Simulation summary

RPBE predicts that GdCuSi (10-12) (P6<sub>3</sub>/mmc, No. 194) has an adsorption energy of atomic hydrogen at the GGA-RPBE level of -0.76 eV, an adsorption energy of atomic sulfur at the GGA-RPBE level of -2.36 eV and a RPBE adsorption energy difference E<sub>ads</sub>(H) − E<sub>ads</sub>(S) of 1.60 eV. RPBE predicts that ScTl<sub>3</sub> (111) (Pm-3m, No. 221) (remark: relaxed again to a volume 9% larger than its try's) has an adsorption energy of atomic hydrogen at the GGA-RPBE level of -0.15 eV, an adsorption energy of OH calculated with the RPBE functional of -1.36 eV and a difference in adsorption energy (H minus OH) calculated with the RPBE functional of 1.21 eV. RPBE gives Ag<sub>3</sub>Au<sub>4</sub> (017) (Immm, No. 71) an adsorption energy of atomic hydrogen at the GGA-RPBE level of 0.19 eV, an adsorption energy of OOH calculated with the RPBE functional of 4.329 eV and a difference in adsorption energy (H minus OOH) calculated with the RPBE functional of -4.14 eV. RPBE gives BaPd<sub>4</sub>P<sub>2</sub> (101) (P4<sub>2</sub>/mnm, No. 136) an adsorption energy of atomic hydrogen at the GGA-RPBE level of -0.26 eV. RPBE predicts that Li<sub>3</sub>Zn<sub>2</sub>Ga<sub>9</sub> (013) (Immm, No. 71) (remark: relaxed again to a volume 9% larger than its try's) has an adsorption energy of atomic hydrogen at the GGA-RPBE level of 0.24 eV, an adsorption energy of OH calculated with the RPBE functional of -0.68 eV and a difference in adsorption energy (H minus OH) calculated with the RPBE functional of 0.93 eV. RPBE gives the (10-10) surface of InZr3N2 (P63/mmc) an adsorption energy of atomic hydrogen at the GGA-RPBE level of -0.60 eV. RPBE predicts that the (010) surface of CaTi2N3 (Immm) has an adsorption energy of atomic hydrogen at the GGA-RPBE level of -0.17 eV, an adsorption energy of OH calculated with the RPBE functional of -1.158 eV and a difference in adsorption energy (H minus OH) calculated with the RPBE functional of 0.99 eV. RPBE predicts that Cr<sub>3</sub>Pd<sub>13</sub> (102) (I4/mmm, No. 139) has an adsorption energy of atomic hydrogen at the GGA-RPBE level of -0.42 eV. RPBE gives CdAs<sub>2</sub> (001) (P4<sub>1</sub>2<sub>1</sub>2, No. 92) an adsorption energy of atomic hydrogen at the GGA-RPBE level of 1.06 eV. RPBE predicts that orthorhombic Y<sub>3</sub>Ge<sub>5</sub> has an adsorption energy of atomic hydrogen at the GGA-RPBE level of -0.22 eV. RPBE predicts that the (101) surface of Eu2SiO4 (Pnma) (remark: relaxed again to a volume 8% larger than its try's) has an adsorption energy of atomic hydrogen at the GGA-RPBE level of 1.14 eV. RPBE predicts that Cu<sub>5</sub>Si<sub>2</sub> (191) (Cmcm, No. 63) has an adsorption energy of atomic hydrogen at the GGA-RPBE level of -0.156 eV. RPBE predicts that Hf<sub>3</sub>Pd<sub>4</sub>P<sub>3</sub> (Pnma, No. 62) has an adsorption energy of atomic hydrogen at the GGA-RPBE level of -0.57 eV. RPBE gives the (123) surface of La3Pd2Cu9 (Immm) an adsorption energy of atomic hydrogen at the GGA-RPBE level of -0.19 eV. RPBE gives NiGaGe (111) (F-43m, No. 216) an adsorption energy of atomic hydrogen at the GGA-RPBE level of -0.08 eV, an adsorption energy of OH calculated with the RPBE functional of -0.05 eV and a difference in adsorption energy (H minus OH) calculated with the RPBE functional of -0.03 eV. RPBE gives the (0001) surface of HoFeI (R-3m) an adsorption energy of atomic hydrogen at the GGA-RPBE level of -0.30 eV, an adsorption energy of CO calculated with the RPBE functional of -0.01 eV and a difference in adsorption energy (H minus CO) calculated with the RPBE functional of -0.29 eV. RPBE predicts that the (111) surface of LiPd7 (Fm-3m) has an adsorption energy of atomic hydrogen at the GGA-RPBE level of -0.56 eV, an adsorption energy of atomic oxygen at the GGA-RPBE level of 1.08 eV and a RPBE adsorption energy difference E<sub>ads</sub>(H) − E<sub>ads</sub>(O) of -1.64 eV. RPBE predicts that Rh<sub>3</sub>Te<sub>8</sub> (10-11) (R-3, No. 148) has an adsorption energy of atomic hydrogen at the GGA-RPBE level of -0.172 eV, an adsorption energy of CO calculated with the RPBE functional of -1.06 eV and a difference in adsorption energy (H minus CO) calculated with the RPBE functional of 0.89 eV. RPBE gives Pt<sub>2</sub>Si<sub>3</sub> (0001) (P6<sub>3</sub>/mmc, No. 194) (slab: large) an adsorption energy of atomic hydrogen at the GGA-RPBE level of -0.46 eV. RPBE predicts that rhombohedral LaAlO<sub>3</sub> (11-20) (R-3c, No. 167) has an adsorption energy of atomic hydrogen at the GGA-RPBE level of 1.20 eV. RPBE gives CaGd<sub>2</sub>Ni<sub>2</sub>Sn<sub>7</sub> (151) (Cmmm, No. 65) an adsorption energy of atomic hydrogen at the GGA-RPBE level of -0.07 eV. RPBE gives HfMoN (001) (P4/nmm, No. 129) an adsorption energy of atomic hydrogen at the GGA-RPBE level of 0.442 eV. RPBE gives Zr<sub>5</sub>Sn<sub>3</sub>P (11-22) (P6<sub>3</sub>/mcm, No. 193) an adsorption energy of atomic hydrogen at the GGA-RPBE level of -0.911 eV. RPBE gives Mn<sub>3</sub>RhN antiperovskite (100) an adsorption energy of atomic hydrogen at the GGA-RPBE level of -0.52 eV, an adsorption energy of atomic nitrogen at the GGA-RPBE level of -0.54 eV and a RPBE adsorption energy difference E<sub>ads</sub>(H) − E<sub>ads</sub>(N) of 0.02 eV. RPBE gives the (10-10) surface of PrMg2Cu9 (P63/mmc) an adsorption energy of atomic hydrogen at the GGA-RPBE level of -0.401 eV. RPBE predicts that the (20-1) surface of Na3ZnSb3 (C2/m) (remark: relaxed again to a volume 10% larger than its try's) has an adsorption energy of atomic hydrogen at the GGA-RPBE level of 0.34 eV, an adsorption energy of OH calculated with the RPBE functional of 0.12 eV and a difference in adsorption energy (H minus OH) calculated with the RPBE functional of 0.22 eV. RPBE gives PrMg<sub>3</sub>Ni (010) (Cmmm, No. 65) an adsorption energy of atomic hydrogen at the GGA-RPBE level of -0.61 eV. RPBE gives the (010) surface of Pd8ZnSb2 (Immm) (slab: large) an adsorption energy of atomic hydrogen at the GGA-RPBE level of -0.38 eV, an adsorption energy of atomic sulfur at the GGA-RPBE level of -1.707 eV and a RPBE adsorption energy difference E<sub>ads</sub>(H) − E<sub>ads</sub>(S) of 1.33 eV. RPBE gives Ni<sub>3</sub>RuGe<sub>2</sub> (102) (Pmc2<sub>1</sub>, No. 26) an adsorption energy of atomic hydrogen at the GGA-RPBE level of -0.57 eV. RPBE predicts that LiTiO<sub>2</sub> (001) (I4<sub>1</sub>/amd, No. 141) (slab: large) has an adsorption energy of atomic hydrogen at the GGA-RPBE level of 0.04 eV, an adsorption energy of atomic nitrogen at the GGA-RPBE level of 2.48 eV and a RPBE adsorption energy difference E<sub>ads</sub>(H) − E<sub>ads</sub>(N) of -2.439 eV. RPBE gives PdBi (11-22) (P6<sub>3</sub>/mmc, No. 194) an adsorption energy of atomic hydrogen at the GGA-RPBE level of 0.18 eV, an adsorption energy of atomic oxygen at the GGA-RPBE level of 1.49 eV and a RPBE adsorption energy difference E<sub>ads</sub>(H) − E<sub>ads</sub>(O) of -1.31 eV. RPBE predicts that Chevrel phase CdMo<sub>6</sub>Se<sub>8</sub> (10-11) (slab: large) has an adsorption energy of atomic hydrogen at the GGA-RPBE level of 0.37 eV, an adsorption energy of OH calculated with the RPBE functional of 0.262 eV and a difference in adsorption energy (H minus OH) calculated with the RPBE functional of 0.11 eV.